First-principles data

compound & system & method & average distance from each atom to its closest neighbor [Å] & thickness d from the bottommost to the topmost atom [Å] & lattice constant a [Å] & unit-cell parameter b [Å] & mean separation ⟨d⟩ between tin and its 5 closest neighbors [Å] & mean separation ⟨d⟩ between lead and its 5 closest neighbors [Å] \\
\hline
SnPb2Ge3Se6 & sheet & GGA-PBEsol & 2.617 & 2.764 & 5.946 & 9.249 & 2.897 & 2.943 \\